## Al at the coincidence-site interface formed by Rh(111) and wurtzite-type AlN(000-1) with N termination, energetically preferred site, 0.75 nm² of interface per solute atom, 4:3 surface cells matched at 30°, mismatch strain of -0.1% and -0.1% taken up by AlN
r²SCAN results
remark: an idealized interface, with no sites tried inside the AlN
shortest Al-Rh distance from the solute: 2.47 Å
shortest Al-N distance from the solute: 2.85 Å
shortest Al-Al distance from the solute: 3.28 Å
Bader charge of the Al solute: 2.12 e
Voronoi volume of the Al solute: 13.6 Å³